DFT results

formula  space group  case  method  remark  result
ZnCd3Ge2Pb2As8  C2  -  PET-MAD-S 1.6 (machine-learned potential)  -  volume 26.7 Å³/atom
MgHgS2  Pna21, no. 33  (100) surface plane, 14.2 Å film  DFT (r2SCAN)  -  valence band maximum below the vacuum level 6.28 eV
LaIr2GeP  P4/nmm, no. 129  neutral antisite phosphorus on the iridium sublattice (P_{Ir}) (4-fold site), 30-atom cell  hybrid DFT (HSE06)  -  near-Fermi-level density of states (DOS, window half-width ≈ 0.4 eV) 0.351 states/eV per atom
KMgCuS2  P2/c, no. 13  neutral copper-site vacancy (V_{Cu}), 40-atom cell  DFT (r2SCAN)  -  average displacement of first-nearest-neighbor atoms away from the defect site -0.613 Å; maximum displacement of a host atom from its unrelaxed position 0.623 Å
Ta8Au  I4/mmm  (001) surface, 6.8 Å film  HISS  doubtful: it includes the strain energy of another functional's geometry  surface energy σ 3.10 J m-2
MgSc2Pd3  P-3m1, no. 164  (10-10) surface plane, 4.0 Å film  DFT (r2SCAN)  -  surface energy σ 1.42 J m-2
K2VCl3F  Immm, no. 71  selenium substituting for chlorine (Se_{Cl}) (next to 1 V), 1 in 15  hybrid DFT (HSE06)  not the ground state  computed largest energy gap near the Fermi level 1.933 eV; computed highest occupied to lowest unoccupied eigenvalue gap 1.933 eV; net μ_spin per cell 14 Bohr magnetons; largest on-site spin moment 2.397 Bohr magnetons
Zr2TiAl  Fm-3m, no. 225  (110) surface plane, 7.2 Å film  HSEsol  -  near-Fermi-level density of states (DOS, window half-width ≈ 0.2 eV) 0.476 states/eV per atom; spin polarization near E_F -19.95 %; largest on-site spin moment 1.773 Bohr magnetons
Rb2Te5  C2/m, no. 12  neutral tellurium-site vacancy (V_{Te}) (3-fold site), 28-atom cell  rev-vdW-DF2  -  computed largest energy gap near the Fermi level 0.287 eV; computed highest occupied to lowest unoccupied eigenvalue gap 0.287 eV
V2Mn3Al  P4/mmm  (110) surface, 8.1 Å film  DFT (r2SCAN)  doubtful  near-Fermi-level density of states (DOS, window half-width ≈ 0.2 eV) 0.565 states/eV per atom; spin polarization near E_F -0.54 %; largest on-site spin moment 3.614 Bohr magnetons
CsSbF4  C2  Cl substituting for F (1-fold site), 1 in 16  WC  -  computed largest energy gap near the Fermi level 4.182 eV; computed highest occupied to lowest unoccupied eigenvalue gap 4.182 eV
Fe7InN2  Fm-3m, no. 225  gallium substituting for indium (Ga_{In}), 1 in 4  DFT (r2SCAN)  -  near-Fermi-level density of states (DOS, window half-width ≈ 0.4 eV) 0.677 states/eV per atom; spin polarization near E_F -72.75 %; net μ_spin per cell 69.62 Bohr magnetons; largest on-site spin moment 3.171 Bohr magnetons
Mg2Pt  I4/mcm  -  hybrid DFT (HSE06)  -  near-Fermi-level density of states (DOS, window half-width ≈ 0.4 eV) 0.260 states/eV per atom
Ba4SrGaAl5  P-6m2, no. 187  indium substituting for gallium (In_{Ga}), 1 in 4  DFT-PBEsol  -  near-Fermi-level density of states (DOS, window half-width ≈ 0.4 eV) 0.661 states/eV per atom
Hf2Au3  I4/mmm, no. 139  (110) surface plane, 9.8 Å film  hybrid DFT (HSE06)  -  computed VBM–CBM gap 0.00 eV
FrNa2Li3P2  R-3m, no. 166  -  sX-LDA  -  computed VBM–CBM gap 1.01 eV
Ir3S2  R32  -  hybrid DFT (HSE06)  -  computed VBM–CBM gap 0.00 eV
CuGe2As3  Cm  S substituting for As (next to 2 Cu and 2 Ge), 1 in 15  vdW-DF3-opt1  -  near-Fermi-level density of states (DOS, window half-width ≈ 0.4 eV) 0.193 states/eV per atom
MnCuGa  P63/mmc  -  PBEsol+DMFT  -  largest local d moment surviving at long times in the paramagnet 3.038 Bohr magnetons; maximum instantaneous local moment of a d shell 3.305 Bohr magnetons
CsK2AsO4  I-42m, no. 121  -  hybrid DFT (HSE06)  -  formation energy from the elements -1.73 eV per atom
NbWTi2C4  R-3m, no. 166  neutral antisite tungsten on the niobium sublattice (W_{Nb}), 32-atom cell, from the pure elements  DFT (r2SCAN)  -  defect formation enthalpy ΔH_f 1.33 eV
RhPtPd2Ga2  Pmc21, no. 26  -  DFT (r2SCAN)  -  computed VBM–CBM gap 0.00 eV
CsClF6  R-3  (11-20) surface, 7.9 Å film  DFT-PBEsol  -  computed VBM–CBM gap 3.36 eV
CaPdPtGe2  P4/nmm  -  PET-MAD-S 1.6 (machine-learned potential)  -  lowest zone-centre optic mode frequency (negative when imaginary) 42.00 1/cm